DFT results

## ScLuH4F2 (I4/mmm), lattice fixed to that of LuAlH4F2
HSE12s results
computed electronic band gap: 3.51 eV

## GaBSb2 (P-4m2)
M05-2X results
computed electronic band gap: 2.51 eV